Simulation summary

Q: What does PBEsol give for randomly distributed Al_Si substitutional defects in cobalt disilicide (Fm3̄m, #225) (5.8 defects per 100 lattice sites, i.e. 9% of the Si sublattice)?
A: The typical nearest-neighbour Al–Al separation is 3.76 angstrom, the typical nearest-neighbor distance from Al to Co is 2.36 angstrom, the typical nearest-neighbor distance from Al to Si is 2.65 angstrom, the typical nearest-neighbour Co–Co separation is 3.71 angstrom, the typical nearest-neighbor distance from Co to Si is 2.29 angstrom and the typical nearest-neighbour Si–Si separation is 2.64 angstrom.

Task: estimate the PBEsol result for a-Ta₆₀Al₁₅N₂₅ (rapidly cooled from the liquid state) (remark: a learned potential made the glass).
Answer: typical distance from each Al atom to its closest Al neighbor 2.75 angstrom, typical distance from Al to its nearest N neighbor 2.96 angstrom, typical distance from Al to its nearest Ta neighbor 2.69 angstrom, typical distance from each N atom to its closest N neighbor 2.82 angstrom, typical distance from N to its nearest Ta neighbor 2.07 angstrom and typical distance from each Ta atom to its closest Ta neighbor 2.78 angstrom